GeSi3 in P-4m2, -0.75% biaxial strain in the (001) plane by sX-LDA => computed minimum direct energy gap 0.911 eV
Cs4Li2Na2Se3Te in Fmm2, at 6 GPa by GLLB-SC => computed minimum direct energy gap 4.428 eV
In6O12W in R-3, -3.6% uniaxial strain along [0001], other dimensions held by mBJ => computed minimum direct energy gap 4.204 eV
SSe3Sr4 in Cmmm, on the lattice of Ba4SSe3 by B3PW91 => computed minimum direct energy gap 3.571 eV